Calculated properties

We ran scalar-relativistic Hartree-Fock on an isolated neutral Al–Ni atom pair (different orbitals for different spins, lowest state found) (remark: unlike r2SCAN's) and found that its net number of unpaired spins (1.8 Å apart) is 3.

We ran DFT-r2SCAN on an O atom (bonded to 3 In and 1 Ga; 3.51 Å from the defect) at an O vacancy (charge +2; the missing O was bonded to 4 In; nearest metals In at 2.1 Å, In at 2.4 Å, In at 2.6 Å, In at 2.6 Å and Zn at 3.4 Å) in amorphous indium gallium zinc oxide with an atomic ratio of In:Ga:Zn = 10:1:1 (remark: such values missed their lab check; a learned potential made the glass; the sign means little, as η is near 1) and found that its quadrupole coupling C_Q of ¹⁷O is -2.25 MHz and its field-gradient asymmetry η is 0.91.

We ran HISS on F_C in 4H-SiC (quasi-cubic (k) C site, total magnetic moment 0 μB for q = +3 and 1 μB for q = +2, metastable configuration for q = +3) (remark: one charge is never the lowest (negative U); such values missed their lab check) and found that its emission width at 0 K (electron capture at charge +3) is 0.27 eV and its emission width at 0 K (hole capture at charge +2) is 0.42 eV.

We ran LAK on r²SCAN geometries on an In atom (bonded to 5 O; to 6 O without the defect; 2.70 Å from the defect) at an O vacancy (charge 0; the missing O was bonded to 3 In and 1 Zn; nearest metals Zn at 1.8 Å, In at 2.1 Å, In at 2.6 Å, In at 2.7 Å and Ga at 3.1 Å) in amorphous indium gallium zinc oxide with an atomic ratio of In:Ga:Zn = 4:2:3 (remark: such values missed their lab check, which had only other elements; a learned potential made the glass) and found that its quadrupole coupling C_Q of ¹¹⁵In is -175 MHz.

We ran ωB97M-V//PBE0-D3(BJ) on the gas-phase reaction Ti(vinyl)(OMe)3 → Ti(OMe)3 + vinyl (remark: not checked against measurements) and found that its bond dissociation enthalpy at 298 K is 262.3 kJ/mol, its Gibbs energy of reaction at 298 K and 1 bar is 202 kJ/mol, its Gibbs energy of reaction at 500 K and 1 bar is 159 kJ/mol and its Gibbs energy of reaction at 700 K and 1 bar is 117 kJ/mol.

When an isolated Cu adatom at the B-type step (triangular microfacet) on Pt(111) is calculated with DFT-PBEsol, the distance to the nearest Pt atom (at the step's foot) is 2.44 Å, the Bader charge (at the step's foot) is 0.34 e and the magnitude of its Hirshfeld spin moment (at the step's foot) is 0.00 μB.

When a shorted capacitor of polar (Pca21) ZrO2 (001) between Si-ended NiSi2(001) electrodes (8 cation planes thick, fluorite-type NiSi2 strained to fit the film, abrupt single-domain model, polarization counted from cubic fluorite) is calculated with r²SCAN+rVV10 (remark: not checked against measurements; the electrode is strained by up to 5.8%; an electrode reconstructed), the out-of-plane zero-field polarization of the structure in the film's middle (counted from cubic fluorite) is 53.9 μC/cm², the electric displacement field in the film's middle is 53.4 μC/cm² and the out-of-plane strain in the film's middle (relative to the bulk at the same in-plane lattice) is -0.1 %.

We ran ωB97X-D3(BJ) on gaseous HNO⁺ (doublet, cation of: nitroxyl) and found that its N-O distance is 1.118 Å, its N-H distance is 1.076 Å and its H-N-O angle is 124 degrees.

When gaseous RuCp(dmpd) (name: (cyclopentadienyl)(2,4-dimethylpentadienyl)ruthenium) is calculated with PBE0-D3(BJ)//ωB97X-D3(BJ) (remark: not checked against measurements), the vertical ionization energy is 6.99 eV and the adiabatic ionization energy is 6.58 eV.

When an O atom (bonded to 4 In; 3.73 Å from the defect) at interstitial H (charge -1; as a hydroxyl; nearest metals In at 2.6 Å, In at 2.7 Å, In at 2.7 Å, In at 3.2 Å and In at 3.2 Å) in amorphous In2O3 is calculated with LAK on r²SCAN geometries (remark: such values missed their lab check; a learned potential made the glass; it may ionize in a larger cell; metals trap two of the electrons, and in HSE06 such forms are almost never as stable as charge +1; includes a lasting rearrangement of the glass), the quadrupole coupling C_Q of ¹⁷O is 1.40 MHz.

We ran r²SCAN on HSE06 geometries on the N_O–C_O pair in sapphire (Al2O3) (charge 0, spin 1/2, about C1 symmetry, nucleus: O with 4 Al at 1.83 to 1.97 Å, 2.55 Å from the atom with the most spin) (remark: in a test radical the isotropic part was over 25% off the all-electron value) and found that its isotropic ¹⁷O hyperfine coupling a is -13.9 MHz and its axial ¹⁷O hyperfine coupling b (A∥ = a + 2b) is -7.00 MHz.

When interstitial Zn in alpha-quartz SiO2 (space group P3221) is calculated with DD-RSH-CAM (remark: a lower state may be missing; this method missed its lab check on levels), the zero phonon line (hole capture at charge +1) is 6.89 eV, the relaxation energy (hole capture at charge +1) is 2.14 eV, the mean phonon energy (hole capture at charge +1) is 63 meV, the classical barrier to nonradiative capture (hole capture at charge +1) is 2.64 eV, the emission peak if radiative (hole capture at charge +1) is 4.75 eV and the emission width at 300 K (hole capture at charge +1) is 0.94 eV.

We ran DFT-r2SCAN on Br on Cu's site in Cu (space group Fm-3m) and found that its relaxation volume (216-site supercell) is 12.4 Å³, its distance from the defect atom to the nearest Cu atom is 2.64 Å and its Bader charge of the Br defect atom is -0.46 e.

We ran harmonic transition-state theory on rev-vdW-DF2 on the reaction SiBr4* → SiBr3* + Br* on Mo(111) (remark: this method missed its lab check on barriers; it probably has a faster way to split; no saddle, as the path falls straight to the products; a reactant or product has no intact minimum; further bonds break past the saddle) and found that its log10 of the backward rate constant in s⁻¹ (300 °C, per site at unit coverages) is 6.5.

When CH3CH2C(O)CHCHC adsorbed on Rh(211) is calculated with rev-vdW-DF2 (remark: this method missed its lab check), the formation energy (against CH4(g), H2O(g) and H2(g)) is 4.55 eV.

When wurtzite GaN alloyed with Y at 8.33% of the cation sites (σ = 0, Ga44Y4N48 SQS (one configuration), homogeneous P reversal, wurtzite → h-BN-like → inverted wurtzite) is calculated with r²SCAN+rVV10 (remark: this method missed its lab check; real films switch at far lower fields), the intrinsic coercive field from the path's steepest slope (forward) is 36.3 MV/cm and the intrinsic coercive field from the path's steepest slope (backward) is 36.2 MV/cm.

We ran r²SCAN+rVV10 on P42/nmc-phase ZrO2 whose cation sites are 12.5% La and whose O sites are 3.12% vacant, the vacancies compensating the dopant (in-plane lattice fixed to the polar phase's (111) plane at -2% biaxial strain, most stable orientation of this phase, one Zr28La4O62 special quasirandom structure) (remark: the tetragonal cell is distorted, and is tetragonal only on average) and found that its density is 6.156 g/cm³ and its effective polar phonon frequency is 245 cm-1.

When an In atom (bonded to 5 O; 3.57 Å from the defect) at an O vacancy holding one H (charge -1; as H on metal; the missing O was bonded to 2 In and 1 Ga; nearest metals In at 1.7 Å, In at 1.8 Å, In at 2.1 Å, In at 3.0 Å and In at 3.6 Å) in amorphous indium gallium zinc oxide with an atomic ratio of In:Ga:Zn = 4:1:1 is calculated with HSE06 on r²SCAN geometries (remark: such values missed their lab check, which had only other elements; a learned potential made the glass; it may ionize in a larger cell; metals trap two of the electrons, and in HSE06 such forms are almost never as stable as charge +1), the quadrupole coupling C_Q of ¹¹⁵In is 218 MHz.

We ran DFT-HSE06 on V_O–S complex near the a-Al2O3/a-In3GaZn2O8 interface (a-Al2O3 side of interface 1, d = 0.4 Å) (remark: one site in one model; shallow levels aren't counted; the passivant doesn't stay bonded at the defect; its depth differs with its charge) and found that its stable charge with the Fermi level at the VBM of amorphous In3GaZn2O8 is 4 e and its stable charge with the Fermi level at the CBM of amorphous In3GaZn2O8 is 0.00 e.

When P-substituted Si3Ge (P-4m2 host, 6.25% P occupancy of the Ge sites, 7.5×10²⁰ dopants per cm³) (ordered alloy, periodically repeated neutral dopants, lattice constants fixed at the undoped r2SCAN values) is calculated with DFT-r2SCAN (remark: not checked against measurements; rough, as the carriers share unlike valleys), the mean linear lattice strain if the cell were freed is -0.200 %, the lattice strain along c if the cell were freed is -0.137 %, the lattice strain perpendicular to c if the cell were freed is -0.232 %, the linear lattice strain per dopant density is -2.65 Å³ and the calculated change in the band gap from the dopants' lattice strain alone is -0.018 eV.

We ran scalar-relativistic r²SCAN on an isolated pair of neutral F and Rh atoms (lowest electronic state found, relative to the separate atoms) (remark: not checked against measurements) and found that its interaction energy (1.1 Å apart) is 28.66 eV, its interaction energy (1.2 Å apart) is 15.42 eV, its interaction energy (1.3 Å apart) is 7.204 eV, its interaction energy (1.4 Å apart) is 2.213 eV, its interaction energy (1.5 Å apart) is -0.809 eV and its interaction energy (1.6 Å apart) is -2.562 eV.

We ran RPBE//r²SCAN+rVV10 on the etch step (*Si)SiH(OH)2 → *SiH + Si(OH)2(g) (Si(OH)2 leaving) on (111) surface of silicon with one H atop every top-layer Si atom (periodic surface cell, 1.15 nm² in area) (remark: r2SCAN+rVV10 missed its lab check on barriers) and found that its activation barrier is 2.02 eV and its reverse barrier (from the adsorbed products) is 0.87 eV.

When dissociative electron attachment to gas-phase IF5 yielding F⁻ and IF4 is calculated with r²SCAN-D4//ωB97X-D3(BJ) (remark: not checked against measurements), the thermochemical threshold energy at 0 K is 0.45 eV.

When a free-standing (100) slab of nonpolar orthorhombic (Pbcn) ZrO2 with 6 cation layers (Miller indices referred to a 5.0 × 5.6 × 5.2 Å cell, 2 H2O adsorbed per 29 Å² surface cell on each side) is calculated with one-shot HSE06 on r²SCAN+rVV10 orbitals and geometries (remark: not checked against measurements; the Pbcn crystal isn't quite a minimum; sensitive to the arrangement of H; the k-mesh can miss a band edge), the electron affinity (from the bulk band edge, mean of both faces) is 0.65 eV.

We ran r²SCAN + T-matrix and Boltzmann transport on Cr_Si in beta-Si3N4 (neutral charge state, spin moment 2 μB, defect density 1×10²⁰ cm⁻³, orientationally averaged) (remark: this method missed its lab check; leaves out scattering by the defect's spin or reorientation; this method makes the pure crystal's conductivity far too high; a defect's relative effect may be much too large) and found that its reduction of the lattice thermal conductivity at 300 K is 48 %.

When an O atom (bonded to 2 In and 2 Zn; 2.79 Å from the defect) at an O vacancy (charge 0; the missing O was bonded to 4 In; nearest metals In at 1.8 Å, In at 2.2 Å, In at 2.3 Å, In at 2.5 Å and In at 3.7 Å) in amorphous indium gallium zinc oxide with an atomic ratio of In:Ga:Zn = 5:1:3 is calculated with LAK on r²SCAN geometries (remark: such values missed their lab check; a learned potential made the glass), the quadrupole coupling C_Q of ¹⁷O is -2.88 MHz.

When an In atom (bonded to 5 O; 3.31 Å from the defect) at an O vacancy holding two H (charge +2; as one H on metal and a hydroxyl; the missing O was bonded to 1 Ga and 3 Zn; nearest metals Zn at 1.8 Å, Zn at 1.9 Å, Zn at 2.7 Å, Ga at 3.1 Å and In at 3.4 Å) in amorphous InGaZnO4 is calculated with DFT-r2SCAN (remark: not checked against measurements; a learned potential made the glass; without the cell's charged background, about 0.2 eV higher per unit of positive charge; with the core hole its sign may differ), the initial-state In 1s binding-energy shift (relative to its element's mean in the defect-free film) is 0.12 eV and the initial-state In 1s binding-energy shift (relative to the same atom without the defect) is 0.27 eV.

When Au_Al in AuAl (space group P2_1/m) (Wyckoff multiplicity 2, site symmetry m, lowest such form found, β = 92°) is calculated with RPBE + dilute-defect thermodynamics with r²SCAN vibrations (remark: not checked against measurements), the log10 of the equilibrium concentration per lattice site at 400 °C (stoichiometric crystal) is -7.3, the log10 of the equilibrium concentration per lattice site at 400 °C (0.2 at.% excess Al) is -9.8 and the log10 of the equilibrium concentration per lattice site at 400 °C (0.2 at.% excess Au) is -3.2.

We ran HISS on an O vacancy with added N near the interface of amorphous SiO2 on amorphous InGaZnO4 (model 2) (1.3 Å into the amorphous InGaZnO4 from interface 2) (remark: one site in one model; a metastable level in HSE06; the glass itself may hold the carrier; includes a wider rearrangement of the stack; the same calculation in HSE06 missed its lab check) and found that its transition level above valence band of amorphous InGaZnO4 (+2/+1) is 2.80 eV and its transition level above valence band of amorphous InGaZnO4 (+1/0) is 2.77 eV.

When the gas-phase dissociative ionization e⁻ + PHEt → PEt + H⁺ + 2 e⁻ is calculated with r²SCAN-D4//ωB97X-D3(BJ) (remark: not checked against measurements), the thermochemical threshold energy at 0 K is 16.78 eV.

When one Cl2 molecule in porous organosilicate glass (SiCOH) with two methyl groups to three Si (modelled as Si27C18O45H54) (at one cell's bottleneck, centred 2.44 Å from the nearest atom of the undisturbed glass, closest contact Cl to H 2.81 Å) is calculated with PBE0-D3(BJ) on r²SCAN+rVV10 geometries (remark: not checked against measurements; the glass is a bond-switching model; for the intact gas, which may also react with the glass), the barrier to permeation (highest point of the easiest path through the glass, relative to the free gas) is -0.24 eV and the barrier to diffusion (highest point of the easiest path through the glass, relative to the lowest site) is 0.23 eV.

We ran ωB97M-V/SMD//B3LYP-D4 on Si–C bond cleavage by H3PO4 in the low-k organosilicate cluster model Si(OSiH3)3-CH3 in aqueous solution (3 additional explicit water molecules, 1 M etchant, direct pathway without adduct formation) (remark: this method missed its lab check) and found that its Gibbs energy of the reactant complex relative to the separated reactants (25 °C) is 31.5 kJ/mol, its Gibbs energy of the transition state relative to the separated reactants (Si-O forms, Si-C breaks and 2 H transfers, 25 °C) is 194.0 kJ/mol and its Gibbs energy of the product complex relative to the separated reactants (25 °C) is -68.1 kJ/mol.